Simulation summary

[GGA-PBE] Ba2LaTaO6 (R-3), +2% biaxial strain in the (0001) plane: average electron effective mass = 0.76 m_e
[r2SCAN meta-GGA] Na2ZnS2 (Ibam): average electron effective mass = 0.27 m_e
[DFT-LDA] ScInO3 (R3c): average electron effective mass = 0.40 m_e
[DFT-LDA] caesium auride (CsAu) (Pm-3m), -1.5% uniaxial strain along [111]: average electron effective mass = 0.18 m_e
[MS2] Ag2FCl (P4/mmm): average electron effective mass = 0.34 m_e
[PBEsol+D3] Cd3ZnS3Se (R3m): average electron effective mass = 0.12 m_e
[DFT-LDA] rock-salt LiCl (Fm-3m), +2% biaxial strain in the (001) plane: average electron effective mass = 0.46 m_e
[rev-vdW-DF2] Ga2YBN4 (P3m1): average electron effective mass = 0.53 m_e
[GGA-PBE] ZrSnHf2Si2O12 (C2), -1% uniaxial strain along [010]: average electron effective mass = 0.92 m_e
[vdW-DF-cx] Mg3Zn4S3Se4 (Imm2), -4.5% biaxial strain in the (001) plane, other dimensions held: average electron effective mass = 0.17 m_e
[DFT-LDA] calcite-type zinc(II) carbonate, +1.6% biaxial strain in the (0001) plane: average electron effective mass = 0.66 m_e
[GGA-PBE] PbAl2TiO6 (I-42m), at 5 GPa: average electron effective mass = 1.46 m_e
[DFT-LDA] Na2ZnTe2 (P21/c): average electron effective mass = 0.16 m_e
[GGA-PBE] TaSbO5 (Pm): average electron effective mass = 0.47 m_e
[r2SCAN meta-GGA] Sr2SnTiO6 (Pmm2) (remark: doubtful): average electron effective mass = 1.07 m_e
[r2SCAN meta-GGA] Ge2S3Se, 2D form, on the lattice of Sn2S3Se (remark: doubtful): average electron effective mass = 0.37 m_e